PBEsol on HSE06 geometries predicts that B on Si's site next to interstitial F in 4H-SiC in P63mc (4H polytype, charge -1, spin 1/2, on the quasi-cubic site of Si, about C1 symmetry, nucleus: Si with 4 C at 1.83 to 1.91 Å, 1.83 Å from the atom with the most spin) (remark: this charge is never the stable one) has a net spin on the atom (in its Voronoi cell) of 0.011 electrons.

harmonic transition-state theory on r²SCAN+rVV10//rev-vdW-DF2 gives the surface reaction H2O2* → OOH* + H* over Ir(111) at a Me-amd coverage of 2.5 per nm² (1.61 nm² cell, Me-amd: N,N'-dimethylacetamidinate) (remark: the same calculation in rev-vdW-DF2 missed its lab check on clean surfaces' barriers; any barrier to entering the layer is left out) a log10 of the reaction probability per collision from the gas (300 °C, if the layer doesn't block it) of 0.0.

r2SCAN meta-GGA predicts that the P63mc phase of ZnO incorporating 1.2×10²¹ V atoms per cm³ in place of 2.78% of its Zn atoms (regularly spaced neutral dopants, constrained to the pristine r2SCAN cell, no SO coupling) (remark: not checked against measurements) has a Fermi level above the conduction band edge of 1.174 eV.

harmonic transition-state theory on RPBE//rev-vdW-DF2 predicts that the reaction NiCp(NO)* → Ni(Cp)* + NO* on Ni-terminated δ-Ni2Si(100) (axes b < a < c) precovered with 13.4 Si per nm² (lateral cell area: 1.05 nm²) (remark: may be too fast, as any rise to the separated fragments isn't counted) has a log10 of the reaction probability per collision from the gas (300 °C) of -0.2.

HSE06 on r²SCAN geometries predicts that an O atom (bonded to 1 Ga and 2 Zn; 2.92 Å from the defect) at interstitial H (charge +1; as a hydroxyl; nearest metals Zn at 2.4 Å, Ga at 2.5 Å, Zn at 2.6 Å, Ga at 2.6 Å and Zn at 2.8 Å) in amorphous Ga-Zn-O with Ga:Zn = 1:5 (remark: such values missed their lab check; a learned potential made the glass) has a quadrupole coupling C_Q of ¹⁷O of -3.81 MHz.

r²SCAN on HSE06 geometries gives a defect pair of a N interstitial defect and Hf-site Nb in monoclinic hafnium oxide (charge +1, spin 1/2, about C1 symmetry, nucleus: O with 1 Nb at 1.98 Å and 2 Hf at 2.10 to 2.14 Å, 2.9 Å from the atom with the most spin) (remark: this charge is never the stable one) a net spin on the atom (in its Voronoi cell) of 0.013 electrons.

HSE06 on r²SCAN geometries predicts that a Ga atom (bonded to 4 O at 1.83 to 1.90 Å) in amorphous Ga-Zn-O with Ga:Zn = 1:1 (quenched sample no. 8, free of defects) (remark: such values missed their lab check; a learned potential made the glass; the sign means little, as η is near 1) has a quadrupole coupling C_Q of ⁷¹Ga of 14.0 MHz.

DD-RSH-CAM predicts that a Si interstitial defect in InAl7N8 in Cm, No. 8 (atomically ordered alloy) (remark: a lower state may be missing; not converged with the cell's size; this method missed its lab check) has a transition level below conduction band (0/-1) of 1.10 eV.

r²SCAN molecular dynamics gives one impact of a neutral 50 eV Ar atom on α-quartz SiO2(0001) with 9.7 geminal silanols per nm², after 9.7 exchanges per nm² of OH for F (incident along the normal, on a line that passes 1.19 Å from F 1.3 Å above the top and 1.39 Å from Si at the top, slab at 0 K, depths below the host's highest atom, negative above it) (remark: one trajectory, not a mean) a distance from the projectile to its nearest atom (at 28.3 fs) of 1.96 Å, a distance from the projectile to its nearest atom (at 34.3 fs) of 1.68 Å, a distance from the projectile to its nearest atom (at 39 fs) of 1.60 Å, a distance from the projectile to its nearest atom (at 81.8 fs) of 2.26 Å, a distance from the projectile to its nearest atom (at 204.6 fs) of 2.51 Å and a distance from the projectile to its nearest atom (at 322.2 fs) of 2.31 Å.

PBEsol on rescaled r²SCAN geometries (VASP) predicts that the O-on-Ge substitutional defect at the (0001)-plane I3 (T2) SF in germanium (Ge) in P63/mmc, No. 194 (net charge 0 e) (remark: not checked against measurements) has a segregation energy (on the site nearest the fault plane, negative if bound) of 0.084 eV and a segregation energy (on the lowest site near the fault, negative if bound) of 0.074 eV.

rev-vdW-DF2 + harmonic transition-state theory gives outward diffusion of N at the Si-terminated NbSi2(10-12) surface (1.0 N atoms/nm², from its most stable site up to 2.15 Å deep to that on the surface) (remark: not checked against measurements) a log10 of the rate constant in s⁻¹ (200 °C) of 7.4, a log10 of the rate constant in s⁻¹ (300 °C) of 8.4 and a log10 of the rate constant in s⁻¹ (400 °C) of 9.1.

r²SCAN+rVV10 on rev-vdW-DF2 geometries gives an ordered monolayer of the alcohol C12H26O (R-OH → RO* + H*, R = dodecyl, H* on a surface anion) on unfunctionalized MgO(100) (coverage 3.79 molecules nm⁻², 1 per surface cell) (remark: this kind of calculation missed its lab check; such changes were mostly too negative; protons moved, so the layer isn't quite the equation's product) a change in work function on coating (the step in the vacuum level, with no band bending) of -0.48 eV.

r²SCAN+rVV10 on r²SCAN geometries predicts that an extra Ir atom in amorphous ZrO2 (charge -1, Fermi level at mid-gap, mean over cells' lowest sites) (remark: not checked against measurements; a learned potential made the glass) has a solution energy (against bulk Ir) of 3.66 eV and a solution energy (against a free Ir atom) of -3.92 eV.

PBE0-D3(BJ)//ωB97X-D3(BJ) gives the gas-phase ligand exchange Sc(Me-amd)3 + BH3 → ScH(Me-amd)2 + BH2N(C(CH3)(NCH3))(CH3) (Me-amd: N,N'-dimethylacetamidinate) (remark: not checked against measurements) a reaction enthalpy at 298 K of 30.0 kJ/mol.

r2SCAN meta-GGA gives an O vacancy with added H and OH near the interface of SiO2 on Si(001) (model 3) (0.4 Å into the amorphous SiO2 from interface 1) (remark: one site in one model; shallow levels aren't counted; a lower structure may be missing; its depth differs with its charge) a stable charge across the gap of Si of 0.00 e.

DD-PBE0 on HSE06 geometries predicts that a defect pair of O-site Cl and Zr-site Ca in monoclinic zirconia in P21/c, No. 14 (charge 0, spin 1/2, on the O site with 3 Zr at a mean 2.09 Å, about C1 symmetry, nucleus: Cl with 3 O at 2.43 to 2.68 Å, 3 Zr at 2.48 to 2.87 Å and 1 Ca at 2.59 Å, part of the defect, 2.43 Å from the atom with the most spin) (remark: this charge is never the stable one) has a quadrupole coupling eQVzz/h of ³⁵Cl of 14.6 MHz and a net spin on the atom (in its Voronoi cell) of 0.137 electrons.